{"compound": "BaIrRhB2", "space_group": "I-4m2", "system": "neutral Ba self-interstitial, 25 atoms per supercell, pure elements as reference", "method": "r²SCAN", "E_f [eV]": 4.1}
{"compound": "SrScCuTe3(010) surface", "space_group": "P2_1/m", "system": "4.2 Å thin film", "method": "HSE06", "theoretical minimum vertical band gap [eV]": 2.820}
{"compound": "SrTeF6", "space_group": "C2/m", "system": "(010) surface, 9.5 Å film", "method": "HISS+SOC", "theoretical VBM–CBM gap [eV]": 4.8}
{"compound": "Nb15Rh", "space_group": "Pm-3m", "system": "substitutional Ta on the Nb site (site 4 of 4), 1/30 substitution", "method": "BEEF-vdW", "remark": "doubtful: it includes the strain energy of another functional's geometry", "substitution energy [eV]": 0.0}